| compound | system | theory | remark | result |
|---|---|---|---|---|
| restructured, hydroxylated tetragonal-phase SrTiO3(001) slab, SrO-terminated, with OH bridging pairs of Sr and lattice OH, 6.6 OH per square nanometre swapped for Cl | surface area of 1.21 nm² per cell | r2SCAN+rVV10 | a rebuilt layer, which a real surface needn't reach; from a provisional projection | initial mean ICOHP of intact Ti–O backbonds, surface Ti later bonded to 1 added Cl -4.65 eV; post-modification mean ICOHP of surviving back bonds to O at surface Ti bonded to 1 added Cl -5.02 eV |
| (001) surface of anatase TiO2, initially clean, following adsorption of 10.9 HCl nm⁻² | surface area of 1.28 nm² per cell | r2SCAN+rVV10 | a rebuilt layer, which a real surface needn't reach; from a provisional projection; the starting surface has a lower form | mean pre-modification ICOHP of the unbroken back bonds to O for a lifted surface Ti atom that binds 4 added Cl -5.30 eV; bond-averaged ICOHP after modification between a lifted surface Ti bound to 4 added Cl and the O neighbours to which it is still back-bonded -2.59 eV |